Computed values

With mBJ, we obtain for alpha-quartz SiO2 (#154) (remark: doubtful) a hole mass (harmonic mean over directions) of 4.029 m_e.
Calculations on cubic Ca3AsCl3 (#221) with AM05 yield a hole mass (harmonic mean over directions) of 0.381 m_e.
Calculations on orthorhombic SnMgSiO5 (#38) with r2SCAN+SOC (remark: doubtful) yield a hole mass (harmonic mean over directions) of 2.701 m_e.
Calculations on orthorhombic AlGa5P6 (#21) (under biaxial strain of +2.4% in the (001) plane) with PBEsol+D3(BJ) yield a hole mass (harmonic mean over directions) of 0.225 m_e, an energy relative to the unstrained cell of 9.286 meV/atom and a mean in-plane stress, positive in tension of 3.046 GPa.
With DFT (r2SCAN), we obtain for monoclinic Al3Y2B3N8 (#6) (using the In2Al3B3N8 cell parameters) a hole mass (harmonic mean over directions) of 1.817 m_e.
With DFT (PBEsol), we obtain for LaLuAl2O6 (I-42m) (+2% uniaxial strain along [110], other dimensions held) (remark: doubtful) a hole mass (harmonic mean over directions) of 1.099 m_e.
Calculations on trigonal ordered Mg2Ge0.5Si0.5O4 (#156) (+1.6% [0001] uniaxial strain) with DFT (PBEsol) yield a hole mass (harmonic mean over directions) of 3.810 m_e, an energy relative to the unstrained cell of 2.438 meV/atom and a uniaxial stress, positive in tension of 4.794 GPa.
Calculations on cubic BeSO4 (#216) with DFT (PBE) (remark: doubtful) yield a hole mass (harmonic mean over directions) of 1.791 m_e.
With DFT (PBE), we obtain for rhombohedral ordered Mg0.2Hg0.2Zn0.6Se (#160) a hole mass (harmonic mean over directions) of 0.188 m_e.
With DFT (PBE), we obtain for trigonal PtRb2C2 (#164) (remark: doubtful) a hole mass (harmonic mean over directions) of 0.476 m_e.
With DFT (PBEsol), we obtain for orthorhombic Zn2MgSe3 (#44) (+3% [001] uniaxial strain) a hole mass (harmonic mean over directions) of 0.300 m_e, an energy relative to the unstrained cell of 2.658 meV/atom and a uniaxial stress, positive in tension of 1.289 GPa.
With DFT (PBE), we obtain for half-Heusler FeTaSb (uniaxially strained by +3% along [110], zero transverse strain) (remark: doubtful) a hole mass (harmonic mean over directions) of 0.972 m_e.
Calculations on hexagonal TaGaC2 (#186) with RPBE yield a hole mass (harmonic mean over directions) of 3.482 m_e.
Calculations on monoclinic Mo2WS4Se2 (#8) (uniaxially strained by +1.5% along [010], zero transverse strain) with PBE+D3(BJ) yield a hole mass (harmonic mean over directions) of 0.711 m_e, an energy relative to the unstrained cell of 2.538 meV/atom and a uniaxial stress, positive in tension of 3.136 GPa.
With DFT-LDA, we obtain for monoclinic Rb2GeSe3 (#12) (-1.6% [001] uniaxial strain) a hole mass (harmonic mean over directions) of 1.338 m_e.
Calculations on Cd2MgTe3 (I-4m2) with DFT (PBEsol) yield a hole mass (harmonic mean over directions) of 0.231 m_e, a shear modulus (Hill average) of 13.15 GPa, a Young's modulus (Hill average) of 35.52 GPa, an elastic constant C11 of 61.53 GPa and an elastic constant C12 of 24.03 GPa.
With DFT (PBE), we obtain for orthorhombic ordered W0.25Mo0.75Se0.5Te1.5 (#44) (remark: doubtful) a hole mass (harmonic mean over directions) of 0.732 m_e.
Calculations on monoclinic ordered AgGa0.5Al0.5O2 (#12) with rSCAN yield a hole mass (harmonic mean over directions) of 1.135 m_e.
With DFT-LDA, we obtain for HfGeO4 (P-4m2) (remark: doubtful) a hole mass (harmonic mean over directions) of 1.628 m_e.
With DFT (PBEsol), we obtain for monoclinic ordered InAl0.5Ga0.5O3 (#8) (under biaxial strain of +0.75% in the (001) plane) (remark: doubtful) a hole mass (harmonic mean over directions) of 6.088 m_e.
Calculations on monoclinic ordered Si1.5Ge1.5N4 (#6) with DFT-LDA yield a hole mass (harmonic mean over directions) of 1.209 m_e.
Calculations on Mo4SSeTe6 (Pm) (-1% uniaxial strain along [010]) with r2SCAN+D3(BJ) yield a hole mass (harmonic mean over directions) of 1.439 m_e, an energy relative to the unstrained cell of 1.109 meV/atom and a uniaxial stress, positive in tension of -1.427 GPa.
With DFT (r2SCAN), we obtain for trigonal ordered Sn0.125Si0.875C (#156) a hole mass (harmonic mean over directions) of 0.608 m_e.
With optB88-vdW, we obtain for MgCdTe2 (P3m1) a hole mass (harmonic mean over directions) of 0.296 m_e.